At the transition-state theory on HSE06-D3(BJ)//r2SCAN+rVV10 level, the etch step (*Si)2(*SiH)SiH + NH3(g) → (*Si)(*SiH)SiH(NH2) + *SiH (NH3 breaking the Si-Si back bond) on Si(100)-(2×1), with one H on each dimer atom (1.18 nm² cell) (remark: r2SCAN+rVV10 missed its lab check on barriers; a higher saddle may lie on the way) shows a common logarithm of the reaction frequency per free site in s⁻¹ at 25 °C, gas supplied at 1 Torr of -17.7, a common logarithm of the reaction frequency per free site in s⁻¹ at 250 °C, gas supplied at 1 Torr of -9.1, a common logarithm of the reaction frequency per free site in s⁻¹ at 600 °C, gas supplied at 1 Torr of -4.4, a log10 of the surface reaction rate constant in s⁻¹ at 25 °C, from the adsorbed state of -12.0 and a log10 of the surface reaction rate constant in s⁻¹ at 250 °C, from the adsorbed state of -2.0.
According to transition-state theory on rev-vdW-DF2//r2SCAN+rVV10, the etch step (*O)2SiF2 + CH2F2(g) → (*O)SiF3 + *OCH2F (CH2F2 breaking the Si-O back bond; once the site has reacted with 1 HF) on α-cristobalite SiO$_2$(101) surface with 4.9 single silanols/nm² (periodic slab with a lateral area of 1.63 nm²) (remark: r2SCAN+rVV10 missed its lab check on barriers) has a decadic logarithm of the barrier-crossing frequency per vacant site in s⁻¹ from the gas at 1 Torr and 25 °C of -31.4, a decadic logarithm of the barrier-crossing frequency per vacant site in s⁻¹ from the gas at 1 Torr and 250 °C of -17.4, a decadic logarithm of the barrier-crossing frequency per vacant site in s⁻¹ from the gas at 1 Torr and 600 °C of -9.6, a log10 k (k in s⁻¹, reaction from the adsorbed state, 25 °C) of -24.9, a log10 k (k in s⁻¹, reaction from the adsorbed state, 250 °C) of -9.4 and a log10 k (k in s⁻¹, reaction from the adsorbed state, 600 °C) of -1.0.